Simulation summary

Q: What does r2SCAN give for Ba2Pd2Sn [Fdd2]?
A: The elastic constant (C11) is 45.5 GPa, the elastic constant (C12) is 39.9 GPa, the elastic constant (C13) is 30.5 GPa, the elastic constant (C22) is 76.5 GPa, the elastic constant (C23) is 35.7 GPa and the elastic constant (C33) is 70.6 GPa.

Task: estimate the HSE06 result for BaCoO2Cl [Cmcm].
Answer: theoretical least direct gap 3.70 eV